When I_Cl (3-fold site) in Na2Mn3Cl8 [R-3m] (1 in 16) is calculated with MN15, the calculated largest Eg near the Fermi energy is 5.957 eV, the calculated energy of the lowest unoccupied state relative to the highest occupied state is 5.957 eV, the net μ_spin per cell is 30 μ_B and the largest atomic spin magnetic moment is 4.585 μ_B.
When an atomically thin sheet of NbWS3Se [Pm] (1 layer) is calculated with optB88-vdW, the cleaving energy is 0.51 J m-2.
When CuO2Br(11-20) [R-3m] (7.9 Å film) is calculated with r²SCAN, the density of electronic states g(E) within roughly 0.2 eV on either side of the Fermi level is 0.552 states/eV per atom, the spin polarization near the Fermi level is -12.96 % and the largest atomic spin magnetic moment is 0.665 μ_B.
When Nb_Mo (site 6 of 7) in Ti3Mo13 [Amm2] (1 in 26) is calculated with r²SCAN, the density of electronic states g(E) within roughly 0.4 eV on either side of the Fermi level is 0.627 states/eV per atom.
When Rh3Cu3Ni2 [Amm2] is calculated with r²SCAN (remark: doubtful), the net magnetization is 0.50 μB per atom.
When Hg_In in In6GaN7 [R-3] (1 in 12) is calculated with PET-OMAD-S+D3(BJ) (machine-learned potential), the ΔE_sub is 2.69 eV.
We ran HSEsol on U2N3 [P-3m1] and found that its calculated band-gap energy is 0.00 eV.
We ran HSE06+D3 on an atomically thin sheet of ZrSn2Se6 [P-31m] (1 layer) and found that its electron affinity χ is 5.62 eV.